Simulation summary

According to GW (G0W0@PBE), trigonal Zn₂SeTe in P3m1 has a calculated minimum direct band gap of 1.194 eV. Measurements on ZnSe0.5Te0.5 (alloy, F-43m) find a band gap of 2.12 eV. At the PBE+U level, monoclinic Cs₂K₄Mn₂O₇ in Pc shows a calculated E_CBM − E_VBM over the mesh k-points only (may exceed the true E_g, taken as 0 if below 0.1 eV) of 1.31 eV. At the HSE06@PBE level, orthorhombic BeBrCl in Ima2 shows a calculated minimum direct band gap of 7.049 eV. At the DFT-PBE level, tetragonal CdGeP₂ in P4̄m2 (at 2 gigapascals) (remark: without LO-TO splitting) shows a highest Γ-point phonon frequency of 361 cm-1. According to DFT-r2SCAN, monoclinic In₄SiO₈ in C2/m (at 4.5 gigapascals) has an atomic volume of 12.3 Å³ per atom. According to DFT-PBE, orthorhombic Sr₂Si in Pnma (-1.5% (010) biaxial strain) has a distance from Si to its farthest first-shell neighbor of 3.832 angstrom and a (010) out-of-plane strain of 1.111 %. According to DFT-PBEsol, orthorhombic PdSe₂ in Pbca (remark: doubtful: it includes the strain energy of another functional's geometry) has a formation enthalpy of -0.29 eV/atom. At the DFT (LDA) level, trigonal GeBi₃SbS₇ in P3m1 shows a formation enthalpy of -0.36 eV/atom.